| Crystal | Method | Remark | Result |
|---|---|---|---|
| R-3m GeSb2Te4(0001) on I4/mmm BaO2(001) | r2SCAN+rVV10 with HSE06 band edges | - | VBO (film − the substrate) 0.94 eV |
| P-4m2 InGaP2(112) [zincblende (110)] on Fd-3m MgAl2O4(110) | r2SCAN+rVV10 with HSE06 band edges | - | VBO (film − the substrate) 3.48 eV; CBO (film − the substrate) -2.01 eV |
| I-42d ZnSiAs2(100) on P-4m2 Si3Ge(110) [diamond structure (100)], fit 2 | r2SCAN+rVV10 | not checked against measurements | VBO (film − the substrate) 0.05 eV; CBO (film − the substrate) 0.92 eV |
| orthorhombic Sr2Ta2O7(010)/monoclinic Ba3As14(010) heterostructure | r2SCAN+rVV10 with HSE06 band edges | - | VBO (film − the substrate) -3.59 eV; CBO (film − the substrate) -0.99 eV |